Relaxed structures from a DFT study of C on Si's site near the interface of SiO2 on the polar faces of 4H-SiC

They can include metastable forms and reference structures, such as a clean host or a free molecule. Learned potentials proposed many of the starting structures, and made any amorphous part.

A periodic cell (C92H8O63Si119, charge -1, net moment 1 μB), relaxed in r2SCAN:
282
Lattice="11.0972 0 0 -0.4268 11.089 0 -0.8096 0.6209 25.9901" pbc="T T T"
C 4.057 4.639 0.497
C 4.933 1.638 0.64
C 3.169 7.633 0.625
C 7.96 1.05 0.736
C 0.972 5.304 0.727
C 6.158 6.865 0.694
C 8.276 9.032 0.696
C 10.85 0.115 0.756
C 1.888 2.387 0.754
C 10.012 3.059 0.776
C 7.029 3.896 0.773
C 9.182 6.071 0.807
C 0.183 8.293 0.8
C 5.304 9.82 0.779
C 2.316 10.568 0.754
Si 3.628 2.902 1.232
Si 2.757 5.858 1.171
Si 6.591 2.182 1.349
Si 5.731 5.133 1.294
Si 7.852 7.326 1.349
Si 4.878 8.088 1.335
Si 1.894 8.825 1.34
Si 7.034 10.325 1.274
Si 1.455 0.669 1.38
Si 0.604 3.578 1.384
Si 8.735 4.322 1.383
Si -0.227 6.59 1.434
Si 9.982 9.505 1.376
Si 4.033 11.049 1.358
Si 9.638 1.37 1.493
C 2.75 5.842 3.124
C 6.59 2.151 3.233
C 3.616 2.898 3.163
C 5.725 5.112 3.194
C 7.873 7.318 3.232
C 4.876 8.074 3.216
C 1.904 8.804 3.229
C 7.033 10.309 3.191
C 4.034 11.038 3.238
C 1.467 0.666 3.26
C 9.598 1.39 3.328
C 0.615 3.61 3.26
C 8.733 4.355 3.257
C -0.225 6.574 3.285
C 9.997 9.524 3.258
Si 5.307 3.385 3.837
Si 2.335 4.124 3.821
Si 4.446 6.341 3.818
Si 1.495 7.068 3.85
Si 6.588 8.571 3.834
Si 6.171 0.426 3.859
Si 3.181 1.176 3.856
Si 0.207 1.894 3.912
Si 8.294 2.628 3.889
Si 10.444 4.843 3.888
Si 7.435 5.592 3.852
Si 9.579 7.804 3.885
Si 3.605 9.307 3.864
Si 0.618 10.024 3.878
Si 8.721 10.753 3.895
C 5.307 3.371 5.744
C 2.339 4.114 5.736
C 7.437 5.587 5.746
C 4.449 6.333 5.729
C 1.488 7.064 5.747
C 6.586 8.555 5.739
C 6.165 0.408 5.756
C 3.18 1.161 5.762
C 0.196 1.887 5.793
C 8.292 2.624 5.771
C 10.437 4.841 5.77
C 9.579 7.798 5.771
C 3.603 9.293 5.761
C 0.617 10.019 5.776
C 8.719 10.746 5.78
Si 1.478 0.66 6.404
Si 9.573 1.387 6.388
Si 6.582 2.13 6.38
Si 3.608 2.883 6.387
Si 0.636 3.62 6.381
Si 8.722 4.353 6.374
Si 5.726 5.102 6.362
Si 2.757 5.835 6.382
Si -0.22 6.57 6.373
Si 7.86 7.319 6.365
Si 4.88 8.058 6.372
Si 1.904 8.789 6.39
Si 10.006 9.523 6.399
Si 7.01 10.27 6.399
Si 4.033 11.016 6.393
C 7.86 7.329 8.246
C 1.476 0.667 8.297
C 9.572 1.389 8.266
C 6.578 2.125 8.268
C 3.611 2.883 8.292
C 0.641 3.625 8.263
C 8.727 4.356 8.257
C 5.725 5.11 8.251
C 2.757 5.839 8.286
C -0.216 6.58 8.253
C 4.884 8.061 8.273
C 1.906 8.793 8.286
C 10.008 9.533 8.288
C 7.011 10.277 8.297
C 4.033 11.018 8.296
Si 6.99 3.856 8.846
Si 9.16 6.112 8.837
Si 7.869 0.917 8.925
Si 4.881 1.65 8.947
Si 1.907 2.399 8.927
Si 10.035 3.106 8.857
Si 4.032 4.607 8.923
Si 1.05 5.344 8.913
Si 6.162 6.83 8.897
Si 3.188 7.563 8.923
Si 0.196 8.3 8.907
Si 8.294 9.044 8.911
Si 5.306 9.779 8.931
Si 2.329 10.521 8.921
Si -0.667 11.265 8.913
C 10.046 3.098 10.72
C 6.984 3.851 10.703
C 9.16 6.121 10.69
C 7.871 0.928 10.847
C 1.907 2.411 10.837
C 4.038 4.611 10.833
C 1.051 5.344 10.828
C 6.167 6.83 10.801
C 3.193 7.569 10.835
C 0.194 8.298 10.801
C 8.295 9.047 10.809
C 5.306 9.778 10.845
C 2.325 10.525 10.813
C -0.671 11.276 10.808
C 4.88 1.651 10.879
Si 8.73 4.357 11.12
Si 1.469 0.677 11.417
Si 5.77 5.093 11.403
Si -0.258 6.563 11.409
Si 7.882 7.301 11.406
Si 1.896 8.8 11.43
Si 10.013 9.544 11.406
Si 9.586 1.429 11.463
Si 6.597 2.173 11.477
Si 3.601 2.902 11.505
Si 0.599 3.62 11.461
Si 2.765 5.844 11.463
Si 4.901 8.049 11.49
Si 7.018 10.278 11.455
Si 4.019 10.998 11.486
C 8.734 4.337 12.846
C 1.475 0.674 13.278
C 5.821 5.08 13.284
C -0.284 6.532 13.313
C 7.901 7.269 13.308
C 1.88 8.792 13.31
C 10.016 9.559 13.279
C 7.017 10.276 13.346
C 9.579 1.454 13.443
C 6.604 2.189 13.438
C 0.558 3.62 13.414
C 2.781 5.852 13.371
C 4.018 10.978 13.407
C 3.577 2.92 13.472
C 4.917 8.028 13.465
Si 7.638 5.436 13.831
Si 8.354 2.88 13.913
Si 10.195 4.792 13.868
Si 1.42 7.068 13.911
Si 9.599 7.814 13.862
Si 0.617 10.042 13.898
Si 8.727 10.78 13.939
Si 6.164 0.423 13.976
Si 3.161 1.145 13.968
Si 0.221 1.871 14
Si 5.325 3.443 13.995
Si 2.237 4.188 14.032
Si 4.553 6.251 13.964
Si 6.665 8.522 13.993
Si 3.559 9.217 14.045
C 8.727 4.409 15.17
H 1.26 7.145 15.36
O 9.55 7.956 15.496
O 0.672 10.209 15.549
O 6.042 0.391 15.592
O 2.957 1.031 15.603
O 5.433 3.745 15.643
O 1.983 4.484 15.647
O 4.761 5.989 15.615
O 7.003 8.571 15.627
O 8.741 10.534 15.575
O 0.427 1.656 15.668
O 3.338 8.983 15.67
Si 8.504 9.023 16.144
Si 1.534 0.544 16.229
H 8.705 4.453 16.253
C 5.104 4.865 16.39
Si 2.513 5.152 17.022
Si 6.21 0.719 17.145
H 10.366 1.681 17.065
O 2.531 6.76 17.068
Si 3.117 8.271 17.118
O 4.016 4.535 17.21
O 7.393 1.804 17.307
O 6.124 5.188 17.268
O 4.829 1.338 17.744
O 8.794 8.99 17.711
O 4.578 8.221 17.786
O 1.234 11.497 17.832
O 9.965 1.46 17.919
O 6.155 10.407 17.88
O 2.102 9.089 18.081
Si 8.583 2.143 18.348
O 1.686 4.624 18.302
O 8.761 3.764 18.424
O 9.002 6.488 18.628
Si 5.628 9.078 18.644
Si 5.764 5.005 18.903
Si 8.433 7.984 18.918
Si 1.499 10.322 18.944
O 6.821 8.063 19.034
Si 4.534 2.174 19.105
O 5.469 3.456 19.238
O 2.979 2.578 19.29
Si 8.646 5.078 19.366
H 4.719 5.908 19.372
Si 1.914 3.734 19.641
O 0.088 10.021 19.661
O 8.139 1.492 19.764
O 7.102 5.281 19.781
O 4.904 9.575 19.987
O 0.482 3.125 20.098
O 2.539 10.667 20.16
O 4.983 1.185 20.296
O 9.096 8.544 20.267
O 9.62 4.854 20.636
Si 4.089 10.777 20.673
Si -0.997 9.685 20.812
O 2.453 4.65 20.892
Si -0.568 3.647 21.239
Si 8.665 1.17 21.255
O 9.22 10.966 21.261
O 9.565 2.448 21.697
O 1.058 6.72 21.739
O -0.227 9.044 22.085
O 7.354 0.949 22.201
Si 1.643 5.262 22.166
O 4.535 10.679 22.224
O 0.365 4.261 22.433
Si 0.201 7.65 22.76
Si 5.632 11.54 23.073
O 9.973 6.803 23.197
O 2.505 5.5 23.511
O 5.219 1.585 23.824
O 1.153 7.92 24.043
O 8.841 4.468 24.088
O 4.108 3.709 24.213
O 9.753 2.037 24.308
O 5.062 6.004 24.296
O 3.937 8.202 24.265
O 6.671 8.258 24.27
O 2.379 10.126 24.324
O 8.711 10.38 24.322
O 6.171 10.668 24.304
O -0.002 11.254 24.326
O 2.622 1.592 24.357
Si 9.593 5.885 24.471
Si 3.668 5.181 24.609
Si 4.074 2.215 24.752
Si 5.316 7.522 24.821
Si 2.443 8.575 24.772
Si 7.319 9.677 24.837
Si 1.497 11.331 24.906
Si 9.63 11.634 24.887
Si 8.794 3.132 25.045
O 7.438 2.157 25.321
O -0.091 5.675 25.282
O 8.549 6.775 25.345
H 0.996 3.02 25.649
H 6.251 4.502 25.669
H -0.648 8.868 25.695
H 4.462 10.452 25.677

A periodic cell (C92H8O63Si119), relaxed in r2SCAN:
282
Lattice="11.0972 0 0 -0.4268 11.089 0 -0.8096 0.6209 25.9901" pbc="T T T"
C 4.046 4.633 0.494
C 4.93 1.635 0.64
C 3.165 7.63 0.621
C 7.957 1.044 0.73
C 0.965 5.305 0.72
C 6.151 6.86 0.685
C 8.272 9.027 0.693
C 10.845 0.115 0.757
C 1.88 2.384 0.757
C 10.009 3.055 0.78
C 7.028 3.893 0.766
C 9.18 6.072 0.809
C 0.181 8.293 0.798
C 5.301 9.818 0.779
C 2.313 10.566 0.755
Si 3.622 2.898 1.229
Si 2.748 5.856 1.163
Si 6.593 2.178 1.341
Si 5.73 5.129 1.279
Si 7.848 7.322 1.344
Si 4.875 8.086 1.325
Si 1.893 8.823 1.339
Si 7.032 10.323 1.264
Si 1.454 0.664 1.377
Si 0.602 3.582 1.378
Si 8.734 4.321 1.382
Si -0.228 6.589 1.43
Si 9.98 9.502 1.37
Si 4.032 11.045 1.357
Si 9.63 1.368 1.489
C 2.755 5.846 3.121
C 6.6 2.154 3.231
C 3.625 2.9 3.159
C 5.732 5.113 3.186
C 7.879 7.321 3.229
C 4.883 8.073 3.212
C 1.91 8.808 3.229
C 7.04 10.314 3.187
C 4.04 11.038 3.238
C 1.472 0.671 3.258
C 9.607 1.391 3.326
C 0.623 3.612 3.258
C 8.74 4.359 3.257
C -0.216 6.575 3.285
C 10.005 9.524 3.254
Si 5.316 3.389 3.838
Si 2.347 4.128 3.817
Si 7.443 5.596 3.849
Si 4.455 6.342 3.819
Si 1.504 7.075 3.848
Si 6.598 8.574 3.833
Si 6.178 0.431 3.857
Si 3.191 1.18 3.854
Si 0.216 1.899 3.918
Si 8.305 2.635 3.886
Si 10.451 4.847 3.888
Si 9.588 7.807 3.884
Si 3.613 9.309 3.861
Si 0.625 10.029 3.878
Si 8.733 10.754 3.895
C 5.327 3.383 5.742
C 2.358 4.128 5.732
C 7.457 5.598 5.745
C 4.468 6.345 5.727
C 1.508 7.076 5.746
C 6.604 8.569 5.735
C 6.184 0.42 5.752
C 3.198 1.175 5.759
C 0.214 1.9 5.795
C 8.312 2.635 5.77
C 10.458 4.852 5.769
C 9.599 7.81 5.769
C 3.622 9.306 5.758
C 0.635 10.032 5.775
C 8.739 10.759 5.779
Si 1.497 0.672 6.406
Si 9.594 1.399 6.391
Si 6.602 2.14 6.378
Si 3.628 2.895 6.387
Si 0.656 3.632 6.383
Si 8.745 4.363 6.375
Si 5.746 5.113 6.362
Si 2.778 5.846 6.383
Si -0.2 6.581 6.373
Si 7.881 7.331 6.363
Si 4.899 8.07 6.371
Si 1.923 8.801 6.39
Si 10.025 9.535 6.401
Si 7.031 10.282 6.397
Si 4.052 11.029 6.391
C 5.752 5.115 8.248
C 7.886 7.338 8.24
C 1.502 0.676 8.298
C 9.601 1.398 8.267
C 6.606 2.131 8.263
C 3.637 2.889 8.29
C 0.67 3.633 8.264
C 8.758 4.361 8.256
C 2.782 5.845 8.284
C -0.188 6.586 8.252
C 4.908 8.069 8.268
C 1.93 8.801 8.283
C 10.033 9.54 8.287
C 7.037 10.286 8.292
C 4.057 11.025 8.291
Si 7.021 3.86 8.843
Si 9.187 6.12 8.834
Si 7.898 0.924 8.927
Si 4.91 1.656 8.944
Si 1.935 2.406 8.935
Si 10.072 3.111 8.866
Si 4.058 4.612 8.922
Si 1.077 5.35 8.92
Si 6.189 6.838 8.89
Si 3.212 7.569 8.923
Si 0.221 8.306 8.908
Si 8.319 9.053 8.912
Si 5.333 9.789 8.927
Si 2.354 10.527 8.922
Si -0.64 11.271 8.917
C 10.1 3.1 10.732
C 7.024 3.85 10.695
C 9.193 6.127 10.683
C 7.91 0.931 10.844
C 1.943 2.414 10.847
C 4.072 4.612 10.832
C 1.083 5.348 10.836
C 6.199 6.839 10.786
C 3.222 7.568 10.833
C 0.222 8.301 10.8
C 8.323 9.055 10.81
C 5.339 9.789 10.834
C 2.355 10.527 10.812
C -0.637 11.279 10.81
C 4.917 1.654 10.875
Si 8.774 4.358 11.112
Si 1.502 0.679 11.426
Si 5.813 5.1 11.38
Si -0.228 6.569 11.413
Si 7.913 7.307 11.401
Si 1.925 8.801 11.432
Si 10.042 9.549 11.411
Si 9.625 1.432 11.471
Si 6.639 2.171 11.473
Si 3.64 2.9 11.509
Si 0.656 3.632 11.5
Si 2.794 5.842 11.47
Si 4.933 8.064 11.47
Si 7.047 10.289 11.462
Si 4.051 11.002 11.485
C 8.798 4.339 12.833
C 5.871 5.093 13.249
C 1.51 0.681 13.284
C -0.251 6.542 13.314
C 7.937 7.28 13.3
C 1.909 8.793 13.309
C 10.046 9.565 13.281
C 9.629 1.461 13.449
C 6.657 2.19 13.432
C 2.821 5.852 13.382
C 4.953 8.055 13.422
C 7.046 10.295 13.357
C 4.048 10.98 13.399
C 3.64 2.909 13.467
C 0.65 3.644 13.504
Si 7.706 5.443 13.807
Si 8.41 2.889 13.905
Si 5.379 3.445 13.949
Si 10.252 4.796 13.878
Si 4.587 6.289 13.89
Si 1.454 7.067 13.919
Si 9.631 7.823 13.871
Si 0.649 10.045 13.901
Si 6.18 0.435 14.003
Si 3.199 1.14 13.979
Si 0.269 1.88 14.032
Si 6.695 8.535 13.985
Si 3.588 9.223 14.038
Si 8.763 10.787 13.953
Si 2.38 4.186 14.144
C 8.795 4.41 15.152
H 1.29 7.103 15.368
O 4.831 6.03 15.532
O 9.563 7.959 15.502
O 0.696 10.2 15.547
O 5.954 0.437 15.615
O 2.982 1.013 15.61
O 5.481 3.844 15.595
O 7.009 8.588 15.616
O 8.766 10.53 15.584
O 0.458 1.648 15.691
O 3.366 8.976 15.656
O 2.509 4.389 15.796
C 5.714 5.109 15.999
Si 1.558 0.528 16.245
H 8.765 4.461 16.233
Si 8.509 9.02 16.155
O 6.613 5.421 16.72
O 2.555 6.751 17.039
H 10.358 1.727 17.087
Si 3.13 8.256 17.106
Si 6.1 0.786 17.179
Si 2.785 5.166 17.227
O 7.365 1.773 17.268
O 8.753 8.977 17.726
O 4.793 1.555 17.786
O 4.59 8.179 17.768
O 1.239 11.459 17.843
O 9.935 1.498 17.926
O 4.245 4.95 17.944
O 5.944 10.476 17.956
O 2.109 9.07 18.068
Si 8.524 2.137 18.329
O 1.689 4.6 18.289
O 8.605 3.757 18.397
O 8.829 6.463 18.65
Si 5.539 9.087 18.687
Si 8.363 7.985 18.941
Si 1.442 10.259 18.947
O 6.775 8.163 19.111
Si 4.352 2.134 19.246
O 2.759 2.459 19.349
Si 5.159 4.984 19.337
Si 8.324 5.062 19.303
O 6.74 5.309 19.497
Si 1.744 3.696 19.633
O -0.004 9.969 19.589
O 8.073 1.464 19.735
O 5.151 3.424 19.755
O 0.232 3.259 20.022
O 4.74 9.435 20.034
H 4.491 5.92 20.238
O 2.395 10.543 20.248
O 4.837 1.02 20.291
O 9.071 8.491 20.291
O 9.2 4.807 20.666
Si 3.953 10.64 20.732
Si 10.056 9.662 20.791
O 2.311 4.547 20.921
Si 8.593 1.132 21.226
Si 10.281 3.708 21.202
O 9.172 10.944 21.231
O 9.454 2.42 21.707
O 1.038 6.72 21.742
O -0.232 9.062 22.067
O 7.277 0.869 22.158
Si 1.516 5.221 22.165
O 4.458 10.59 22.271
O 0.147 4.333 22.38
Si 0.188 7.669 22.748
Si 5.576 11.48 23.059
O 9.956 6.836 23.207
O 2.399 5.394 23.523
O 5.187 1.546 23.812
O 1.147 7.929 24.034
O 8.809 4.482 24.104
O 4.133 3.705 24.224
O 9.756 2.048 24.314
O 4.995 6.014 24.27
O 3.929 8.228 24.263
O 6.663 8.242 24.27
O 2.369 10.139 24.332
O 8.695 10.387 24.325
O 6.149 10.652 24.312
O -0.014 11.251 24.33
O 2.599 1.61 24.371
Si 9.582 5.897 24.464
Si 3.618 5.162 24.585
Si 4.068 2.207 24.743
Si 5.296 7.519 24.804
Si 2.433 8.585 24.763
Si 7.308 9.668 24.829
Si 1.483 11.34 24.904
Si 9.618 11.639 24.88
Si 8.787 3.136 25.042
O 7.435 2.151 25.321
O -0.104 5.67 25.279
O 8.548 6.787 25.353
H 0.989 3.015 25.652
H 6.247 4.499 25.661
H -0.646 8.867 25.693
H 4.459 10.451 25.677

A periodic cell (C92H8O63Si119), relaxed in r2SCAN:
282
Lattice="11.0972 0 0 -0.4268 11.089 0 -0.8096 0.6209 25.9901" pbc="T T T"
C 4.055 4.642 0.507
C 4.929 1.641 0.648
C 3.167 7.632 0.629
C 7.957 1.048 0.737
C 0.968 5.308 0.728
C 6.153 6.869 0.7
C 8.273 9.034 0.701
C 10.847 0.119 0.763
C 1.882 2.388 0.76
C 10.01 3.058 0.785
C 7.028 3.897 0.777
C 9.18 6.074 0.812
C 0.18 8.296 0.803
C 5.3 9.822 0.782
C 2.314 10.567 0.758
Si 3.622 2.904 1.235
Si 2.749 5.86 1.172
Si 6.592 2.182 1.35
Si 5.733 5.136 1.294
Si 4.874 8.092 1.334
Si 1.892 8.825 1.344
Si 7.03 10.328 1.271
Si 1.455 0.667 1.38
Si 0.601 3.585 1.384
Si 8.734 4.324 1.389
Si -0.229 6.592 1.435
Si 7.85 7.328 1.351
Si 9.979 9.506 1.377
Si 4.03 11.049 1.362
Si 9.629 1.372 1.495
C 2.746 5.849 3.128
C 6.59 2.157 3.238
C 3.616 2.904 3.165
C 5.724 5.117 3.196
C 7.871 7.325 3.235
C 4.874 8.078 3.219
C 1.901 8.811 3.233
C 7.03 10.318 3.193
C 4.031 11.042 3.243
C 1.464 0.674 3.261
C 9.598 1.394 3.331
C 0.615 3.615 3.264
C 8.731 4.362 3.263
C -0.225 6.578 3.289
C 9.996 9.527 3.26
Si 5.306 3.393 3.845
Si 2.337 4.131 3.824
Si 4.445 6.347 3.826
Si 6.588 8.577 3.839
Si 6.167 0.435 3.863
Si 3.181 1.184 3.859
Si 0.206 1.901 3.923
Si 8.294 2.639 3.892
Si 10.441 4.85 3.893
Si 7.434 5.6 3.856
Si 1.493 7.078 3.853
Si 9.578 7.81 3.89
Si 3.603 9.313 3.868
Si 0.615 10.032 3.882
Si 8.722 10.757 3.901
C 5.309 3.387 5.748
C 2.339 4.131 5.738
C 7.438 5.602 5.749
C 4.45 6.349 5.732
C 6.586 8.572 5.741
C 6.166 0.423 5.758
C 3.18 1.178 5.764
C 0.196 1.903 5.798
C 8.293 2.638 5.774
C 10.438 4.855 5.773
C 1.489 7.079 5.751
C 9.58 7.813 5.774
C 3.604 9.309 5.764
C 0.617 10.035 5.778
C 8.719 10.76 5.783
Si 1.477 0.674 6.408
Si 9.574 1.401 6.393
Si 6.582 2.144 6.384
Si 3.609 2.898 6.392
Si 0.635 3.634 6.386
Si 8.723 4.367 6.379
Si 5.726 5.117 6.367
Si 2.759 5.85 6.388
Si -0.221 6.584 6.377
Si 7.86 7.333 6.37
Si 4.881 8.072 6.377
Si 1.904 8.803 6.395
Si 10.006 9.537 6.405
Si 7.011 10.284 6.404
Si 4.034 11.031 6.397
C 7.858 7.34 8.247
C 1.475 0.677 8.299
C 9.571 1.399 8.267
C 6.577 2.135 8.268
C 3.61 2.893 8.292
C 0.64 3.635 8.266
C 8.726 4.365 8.257
C 5.723 5.119 8.253
C 2.756 5.849 8.287
C -0.217 6.589 8.255
C 4.883 8.07 8.274
C 1.904 8.803 8.287
C 10.007 9.542 8.29
C 7.009 10.287 8.299
C 4.032 11.027 8.297
Si 9.158 6.122 8.839
Si 7.867 0.927 8.931
Si 4.88 1.659 8.95
Si 1.906 2.408 8.932
Si 10.034 3.114 8.86
Si 6.988 3.865 8.85
Si 4.03 4.616 8.927
Si 1.049 5.354 8.92
Si 6.161 6.839 8.901
Si 3.186 7.573 8.928
Si 0.194 8.308 8.912
Si 8.293 9.053 8.915
Si 5.304 9.788 8.937
Si 2.327 10.53 8.925
Si -0.669 11.274 8.918
C 10.044 3.103 10.721
C 6.98 3.856 10.703
C 9.158 6.127 10.689
C 7.868 0.933 10.848
C 1.903 2.417 10.839
C 4.035 4.617 10.835
C 1.048 5.35 10.831
C 6.164 6.836 10.801
C 3.191 7.574 10.837
C 0.191 8.303 10.803
C 8.292 9.052 10.811
C 5.304 9.784 10.847
C 2.322 10.531 10.814
C -0.674 11.283 10.81
C 4.877 1.658 10.881
Si 8.727 4.363 11.121
Si 1.467 0.683 11.422
Si 5.768 5.1 11.406
Si -0.26 6.569 11.413
Si 7.879 7.306 11.41
Si 1.894 8.806 11.435
Si 10.01 9.551 11.411
Si 9.581 1.435 11.468
Si 6.596 2.178 11.481
Si 3.597 2.909 11.511
Si 0.597 3.628 11.466
Si 2.762 5.851 11.468
Si 4.898 8.056 11.495
Si 7.015 10.285 11.459
Si 4.017 11.004 11.492
C 8.733 4.347 12.845
C 1.472 0.684 13.279
C 5.819 5.089 13.284
C -0.286 6.541 13.316
C 7.9 7.278 13.309
C 1.879 8.803 13.311
C 10.014 9.567 13.28
C 7.015 10.285 13.346
C 9.577 1.462 13.445
C 6.603 2.198 13.438
C 0.556 3.629 13.416
C 2.78 5.862 13.373
C 4.016 10.987 13.408
C 3.576 2.93 13.473
C 4.916 8.038 13.464
Si 7.636 5.444 13.831
Si 8.352 2.892 13.911
Si 10.192 4.8 13.869
Si 1.42 7.079 13.916
Si 9.597 7.824 13.868
Si 0.616 10.052 13.902
Si 8.726 10.788 13.943
Si 6.162 0.432 13.981
Si 3.159 1.155 13.973
Si 0.22 1.88 14.008
Si 5.325 3.453 14.002
Si 2.236 4.198 14.038
Si 4.552 6.261 13.97
Si 6.664 8.531 13.998
Si 3.558 9.226 14.05
C 8.724 4.418 15.169
H 1.259 7.158 15.363
O 9.548 7.965 15.498
O 0.671 10.22 15.55
O 6.043 0.402 15.594
O 2.955 1.041 15.604
O 5.439 3.756 15.644
O 1.977 4.497 15.648
O 4.766 6.002 15.615
O 7.002 8.58 15.628
O 8.739 10.542 15.576
O 0.427 1.666 15.671
O 3.34 8.99 15.671
Si 1.533 0.553 16.236
Si 8.502 9.033 16.151
H 8.699 4.461 16.252
C 5.106 4.877 16.395
Si 2.512 5.162 17.027
H 10.368 1.685 17.081
O 2.531 6.77 17.066
Si 3.118 8.28 17.124
Si 6.212 0.725 17.151
O 4.016 4.543 17.205
O 7.395 1.81 17.309
O 6.123 5.2 17.271
O 4.83 1.341 17.748
O 8.796 8.998 17.715
O 4.578 8.23 17.792
O 1.232 11.507 17.837
O 9.964 1.461 17.932
O 6.159 10.411 17.878
O 2.1 9.1 18.081
O 1.689 4.633 18.307
Si 8.582 2.151 18.354
O 8.764 3.773 18.425
O 9.006 6.495 18.63
Si 5.632 9.084 18.648
Si 5.769 5.013 18.909
Si 8.435 7.99 18.922
Si 1.499 10.331 18.949
O 6.823 8.067 19.036
Si 4.54 2.181 19.108
O 5.477 3.463 19.233
O 2.985 2.587 19.295
Si 8.65 5.085 19.367
H 4.719 5.912 19.375
Si 1.918 3.741 19.645
O 0.091 10.03 19.669
O 8.133 1.506 19.772
O 7.106 5.29 19.785
O 4.913 9.586 19.993
O 0.487 3.131 20.104
O 2.544 10.676 20.161
O 4.989 1.195 20.302
O 9.099 8.55 20.272
O 9.623 4.86 20.64
Si 4.093 10.787 20.673
Si -0.998 9.694 20.815
O 2.455 4.658 20.899
Si -0.566 3.653 21.241
Si 8.666 1.179 21.258
O 9.218 10.973 21.266
O 9.568 2.455 21.706
O 1.058 6.73 21.746
O -0.233 9.054 22.094
O 7.359 0.957 22.214
Si 1.64 5.27 22.168
O 4.532 10.689 22.229
O 0.364 4.271 22.44
Si 0.195 7.658 22.76
Si 5.634 11.545 23.073
O 9.969 6.808 23.202
O 2.502 5.509 23.519
O 5.227 1.587 23.84
O 8.829 4.472 24.101
O 1.141 7.924 24.053
O 4.101 3.711 24.226
O 9.76 2.043 24.317
O 5.064 6.001 24.309
O 3.933 8.196 24.271
O 6.672 8.256 24.281
O 2.383 10.126 24.336
O 8.711 10.382 24.334
O 6.168 10.669 24.308
O -0.002 11.253 24.333
O 2.622 1.592 24.368
Si 9.59 5.889 24.471
Si 3.664 5.186 24.609
Si 4.074 2.215 24.754
Si 5.315 7.522 24.822
Si 2.438 8.572 24.77
Si 7.316 9.679 24.837
Si 1.497 11.33 24.906
Si 9.63 11.637 24.887
Si 8.795 3.133 25.047
O 7.443 2.151 25.329
O -0.096 5.671 25.287
O 8.549 6.777 25.353
H 0.991 3.02 25.655
H 6.249 4.504 25.672
H -0.649 8.87 25.698
H 4.459 10.454 25.68
